{"formula": "amorphous InGaZnO4 (cooled at 3 K/ps)", "case": "O atom (bonded to 1 In, 2 Ga and 1 Zn; 2.79 Å from the defect) at interstitial H (charge +1; as a hydroxyl; nearest metals Ga at 2.5 Å, Zn at 2.7 Å, Zn at 2.7 Å, In at 2.8 Å and Zn at 2.8 Å)", "xc": "r²SCAN", "remark": "not checked against measurements; a learned potential made the glass; without the cell's charged background, about 0.2 eV higher per unit of positive charge; with the core hole its sign may differ", "initial-state O 1s core-level binding energy shift relative to the O average in the defect-free film [eV]": 0.47, "initial-state O 1s core-level shift (CLS) from the same atom's binding energy in the pristine structure [eV]": 0.01}